Computed values

## Zr2Mo3Ir (R-3m), +3% shear, axes [11-20] and [1-100]
PET-MAD-S 1.6 (machine-learned potential) results
total energy per atom referenced to zero strain: 3.135 meV atom⁻¹
shear component of the stress tensor: 1.919 GPa

## TaPt (Cmcm)
RPA@r2SCAN results
ΔH_f: -0.59 eV atom⁻¹

## TaAuZn2 (Fm-3m)
GGA-PBEsol results
C44: 39.39 GPa
free-carrier plasma energy averaged over all directions: 3.909 eV
directionally averaged resistivity–mean free path product: 13.98 10⁻¹⁶ Ω m²
Poisson's ratio ν_H in the Hill approximation: 0.411
longitudinal sound velocity v_l (polycrystalline): 3.824 km s⁻¹
aggregate shear-wave velocity V_S: 1.489 km s⁻¹

## Cs2InGaH4 (Amm2)
r2SCAN+D4 results
remark: doubtful
orientationally averaged electronic relative permittivity ε_r,∞: 5.573
polarization-averaged long-wavelength refractive index: 2.361